Computed values

r2SCAN gives Ba3Lu4O9 (R3) a formation energy of -3.5 eV/atom.

r2SCAN+rVV10 predicts that Bi3SbS6 (P21/m) has a volume of 26 Å³/atom.

rev-vdW-DF2 gives the potassium zirconium telluride K2Zr3Te4 (#160) a formation energy of -0.8 eV/atom.

r2SCAN gives Co5As2 (P63cm) a calculated band gap of 0.0 eV.